First-principles data

crystal, case, functional, remark, result
bare Ge(100) slab with p(2×2) dimer buckling, "I atom (bonded to Hf, and to Ge of the surface; I-Hf 2.86 Å, I-surface Ge 2.92 Å; one of 2 alike) of intact adsorbed HfI4, 0.78 nm⁻² coverage", r2SCAN ΔSCF on r2SCAN+rVV10 geometries, not checked against measurements, I 3d5/2 core-level shift (CLS) from the line of I bound to Hf in gas-phase HfI₄ -1.55 eV; ΔBE_initial(I 3d5/2) vs. I bonded to Hf in HfI₄(g) 0.46 eV; final-state component ΔE_final of the I 3d5/2 shift from I bonded to Hf in HfI₄ gas -2.01 eV
"bare, unpassivated (100) MgO", "I atom (bonded to Si, and to Mg of the surface; one of 2 alike) of intact adsorbed SiH2I2, 0.71 nm⁻² coverage", PBEsol ΔSCF on r2SCAN+rVV10 geometries, not checked against measurements, I 3d5/2 core-level shift (CLS) from the line of I bound to Si in gas-phase SiH₂I₂ -2.73 eV
bare monoclinic-phase HfO₂ (-111) substrate, "I atom (in I3Ti; bonded to Ti, and to 2 Hf of the surface) of reacted TiI4 (split into I3Ti (on Hf and O) and I (on Hf)), 0.76 nm⁻² coverage", HSE06 ΔSCF on r2SCAN+rVV10 geometries, not checked against measurements; other products may be lower, core-level I 3d5/2 binding-energy shift (relative to I bonded to Ti in gaseous titanium tetraiodide) -1.37 eV